First-principles data

compound, space group, method, result
Cu2SiO3, Pnma, "the study of doping limits (r2SCAN, against HSE06's band edges)", "Fermi-level limit for hole doping, measured upward from the top of the valence band -0.98 eV; upper limit of the Fermi level under n-type doping, measured down from the CBM 1.68 eV"
CaLiSb, Pnma, "the study of doping limits (r2SCAN+rVV10, against HSE06's band edges)", "Fermi-level limit for hole doping, measured upward from the top of the valence band -1.10 eV; upper limit of the Fermi level under n-type doping, measured down from the CBM -0.39 eV"
RuMg4Br4Cl6, C2/m, "the study of doping limits (r2SCAN+rVV10, against HSE06's band edges)", "Fermi-level limit for hole doping, measured upward from the top of the valence band -0.96 eV; upper limit of the Fermi level under n-type doping, measured down from the CBM 2.67 eV"
GaMg6NaS8, Fm-3m, "the study of doping limits (r2SCAN, against HSE06's band edges)", "Fermi-level limit for hole doping, measured upward from the top of the valence band 1.06 eV; upper limit of the Fermi level under n-type doping, measured down from the CBM 0.78 eV; lesser of the p-type doping limit above EV and the n-type doping limit below EC 0.78 eV"
perite BiPbO2Cl, -, "the study of doping limits (r2SCAN, against HSE06's band edges)", "Fermi-level limit for hole doping, measured upward from the top of the valence band 1.18 eV; upper limit of the Fermi level under n-type doping, measured down from the CBM 0.29 eV"
Ga2Zn2S5, P1, "the study of doping limits (r2SCAN, against HSE06's band edges)", "Fermi-level limit for hole doping, measured upward from the top of the valence band 1.22 eV; upper limit of the Fermi level under n-type doping, measured down from the CBM 1.07 eV; lesser of the p-type doping limit above EV and the n-type doping limit below EC 1.07 eV"
Ga3CuTeS4, P1, "the study of doping limits (r2SCAN, against HSE06's band edges)", "Fermi-level limit for hole doping, measured upward from the top of the valence band 0.55 eV; upper limit of the Fermi level under n-type doping, measured down from the CBM 0.87 eV; lesser of the p-type doping limit above EV and the n-type doping limit below EC 0.55 eV"
SnIn2ZnN4, Pmn21, "the study of doping limits (r2SCAN, against HSE06's band edges)", "Fermi-level limit for hole doping, measured upward from the top of the valence band 1.36 eV; upper limit of the Fermi level under n-type doping, measured down from the CBM -1.03 eV"